{"formula": "4H-SiC", "case": "As substitutional on Si paired with a Be substitutional on Si (AsSi–BeSi), lowest formation energy configuration for each q", "xc": "r²SCAN", "remark": "not checked against measurements", "lowest principal elastic dipole moment at charge -1 and E_F = E_v (positive sign: defect expands the lattice) [eV]": 0.0, "elastic dipole P_mid (intermediate eigenvalue, positive for outward expansion of the crystal), charge -1, E_F = VBM [eV]": 0.1, "largest elastic dipole eigenvalue at charge -1, Fermi energy at the valence-band maximum (positive if the lattice expands) [eV]": 4.1}